First-principles data

crystal & symmetry & theory & remark & formation energy [eV/atom] \\
\hline
ordered In$_{0.4}$Ga$_{0.6}$As$_{0.2}$Sb$_{0.8}$ & Imm2 & LDA & doubtful: it includes the strain energy of another functional's geometry & -0.13 \\